Computed values

[DFT-PBEsol] HfGeW2O10 [Pmm2]: mean bond length at the Ge site for 7-fold coordination = 2.367 Å